Calculated properties

Compound  Space group  Theory  Depth of the opposite-spin VBM below the overall VBM [eV]  Energy of the other spin channel's band edge above the conduction band minimum [eV]
C20H30F6FeP  No. 12  r²SCAN+rVV10  0.47  1.34
LaCrWO6  No. 163  r²SCAN+U  1.34  0.10
NaTlNpF6  No. 163  r²SCAN+U  1.23  0.25
NaCrGe2O6 pyroxene  -  r²SCAN+U  0.94  0.49
MgCoO3  No. 62  r²SCAN+U  0.28  0.50
Ba3NbO6  No. 1  r²SCAN  0.08  2.80
Rb2PuSe3  C2/m  r²SCAN+rVV10  0.37  1.49
Sr2CoO4  No. 64  r²SCAN+U  0.12  0.22
Ag5CrBr8  No. 65  r²SCAN+U+rVV10  0.05  0.95
Rb2NaMnF6  No. 139  r²SCAN+U  2.10  2.11
UOBr2  No. 8  r²SCAN+rVV10  1.46  0.72
ZnCr2TiO6  No. 146  r²SCAN+U  1.07  0.01
CaAg2CrF8  No. 10  r²SCAN+U  0.51  3.39
C20H32Cl2MnN4O12  No. 2  r²SCAN+rVV10  1.21  0.00
C12H12Cl4N2O2Pu  P-1  r²SCAN+rVV10  0.14  0.30
Zn(VO)2(PO4)2  No. 43  r²SCAN+U  1.33  0.84
CeHSe  No. 194  r²SCAN  1.87  0.24
C30H16Cl2CuN4O4  P-1  r²SCAN+rVV10  0.30  0.01
C14H26Cu2N4O10  No. 2  r²SCAN+rVV10  0.19  0.63
K2PbNpCl8  No. 10  r²SCAN+U  0.04  0.69
K3CePu2S6  No. 12  r²SCAN+rVV10  2.19  0.86
RbMnVCl6  No. 5  r²SCAN+U+rVV10  1.22  1.24
Tl2U3TaO12  No. 2  r²SCAN+U  0.87  0.01
CuMn4O8  C2/m  r²SCAN+U  0.98  0.94
PuI2Br6  No. 15  r²SCAN+rVV10  0.00  1.34
Li3LaU2Se6  No. 12  r²SCAN  2.06  0.38
NaCrF6  No. 62  r²SCAN+U  1.11  0.90
Na8AmSi6O18  No. 166  r²SCAN  0.98  1.89
C8H16Au2N8Ni  No. 12  r²SCAN+rVV10  0.72  0.02
Na2NiMn2O6  C2/m  r²SCAN+U  0.54  0.89
Na4NiPoO6  P-1  r²SCAN+U  0.53  0.07
CaCuCl4  P21/c  r²SCAN+U+rVV10  0.12  3.53